Calculated properties

TM run on NbAu2Ag (Cm) finished: electronic density of states near the Fermi level (within about 0.4 eV) = 0.610 states/eV per atom
r²SCAN+D3(BJ) run on TaPt2Se6 (P-3m1), Bi_{Ta} defect, 1 in every 4 substituted finished: electronic density of states near the Fermi level (within about 0.4 eV) = 0.190 states/eV per atom
HSEsol run on Sr2Zn4GeSi3 (P-4m2), Al substituting for Si (4-fold site), 1 in 12 (remark: doubtful) finished: electronic density of states near the Fermi level (within about 0.4 eV) = 0.148 states/eV per atom
HSE06 hybrid DFT run on ScTiIr (P31m), Mn substituting for Ti, 1 in 9 finished: electronic density of states near the Fermi level (within about 0.4 eV) = 0.670 states/eV per atom, spin polarisation of the electronic states near the Fermi level = -1.39 %, total spin magnetic moment of the cell = 0.347 μB, maximum local spin moment = 4.278 μB
r2SCAN meta-GGA run on TiTaW2Mo4 (R-3m), Nb_{Ti} defect, 16.7% Nb doping finished: electronic density of states near the Fermi level (within about 0.4 eV) = 0.566 states/eV per atom
WC+SOC run on Ti2Ta2AlC3 (P3m1), O_{C} defect (site 4 of 6), 16.7% O doping finished: electronic density of states near the Fermi level (within about 0.4 eV) = 0.354 states/eV per atom
mBEEF run on Y3Si2 (P4/mbm), He_{i}^× defect, calculated in a cell of 30 atoms finished: electronic density of states near the Fermi level (within about 0.4 eV) = 0.724 states/eV per atom
HISS run on HfZr3CN3 (P4mm) finished: electronic density of states near the Fermi level (within about 0.4 eV) = 0.238 states/eV per atom
HSE06 hybrid DFT run on TiPdNiSn (F-43m) finished: electronic density of states near the Fermi level (within about 0.4 eV) = 0.407 states/eV per atom
r2SCAN meta-GGA run on Ca2Pt4ZnSn3 (P-4m2), v_{Sn}^× defect (4-fold site), calculated in a cell of 30 atoms finished: electronic density of states near the Fermi level (within about 0.4 eV) = 0.468 states/eV per atom
TM run on Ti6NbBi (Amm2), Pb substituting for Bi, 1 in 4 finished: electronic density of states near the Fermi level (within about 0.4 eV) = 1.232 states/eV per atom
DFT (PBEsol) run on Ni3TeO6-type Mn2FeWO6 finished: electronic density of states near the Fermi level (within about 0.4 eV) = 0.395 states/eV per atom, spin polarisation of the electronic states near the Fermi level = -86.73 %, maximum local spin moment = 3.913 μB
DFT (PBEsol) run on tetragonal FeSi2, Sc_{Fe} defect, 1 in every 8 substituted finished: electronic density of states near the Fermi level (within about 0.4 eV) = 0.493 states/eV per atom, spin polarisation of the electronic states near the Fermi level = 11.14 %, total spin magnetic moment of the cell = 2.175 μB, maximum local spin moment = 0.370 μB
DFT-LDA run on AgAl (P3m1) finished: electronic density of states near the Fermi level (within about 0.4 eV) = 0.280 states/eV per atom
PBEsol+D3 run on SrCu3 (R-3m) finished: electronic density of states near the Fermi level (within about 0.4 eV) = 0.410 states/eV per atom
DFT (PBEsol) run on HfAgZn14 (Amm2), v_{Zn}^× defect (next to 2 Ag, 2 Hf and 7 Zn), calculated in a cell of 32 atoms finished: electronic density of states near the Fermi level (within about 0.4 eV) = 0.294 states/eV per atom
r²SCAN+SOC run on Sc4Pt2AgCu (R-3m) finished: electronic density of states near the Fermi level (within about 0.4 eV) = 0.608 states/eV per atom
DFT (PBEsol) run on BaSr2Ag6 (P6/mmm), neutral Ba-on-Sr antisite, 27-atom cell finished: electronic density of states near the Fermi level (within about 0.4 eV) = 0.395 states/eV per atom
r2SCAN meta-GGA run on SrCa2Zn9 (C2/m) finished: electronic density of states near the Fermi level (within about 0.4 eV) = 0.393 states/eV per atom
DFT (PBEsol) run on VB3 (R-3m), Va_{B}^× defect (4-fold site), calculated in a cell of 32 atoms finished: electronic density of states near the Fermi level (within about 0.4 eV) = 0.312 states/eV per atom
DFT (PBEsol) run on NbMoCo4 (R-3m) finished: electronic density of states near the Fermi level (within about 0.4 eV) = 1.496 states/eV per atom, spin polarisation of the electronic states near the Fermi level = -8.65 %, maximum local spin moment = 0.538 μB
vdW-DF-cx run on FeCoSn4 (I422) finished: electronic density of states near the Fermi level (within about 0.4 eV) = 0.777 states/eV per atom, spin polarisation of the electronic states near the Fermi level = -35.69 %, maximum local spin moment = 1.896 μB
SCAN run on Sc2Zr2Se3S3 (Pm) finished: electronic density of states near the Fermi level (within about 0.4 eV) = 0.268 states/eV per atom
HSE06 hybrid DFT run on Ti5Ru6Zn (Immm), Zn_{Ru}^× defect (next to 6 Ru, 6 Ti and 2 Zn), calculated in a cell of 24 atoms finished: electronic density of states near the Fermi level (within about 0.4 eV) = 0.291 states/eV per atom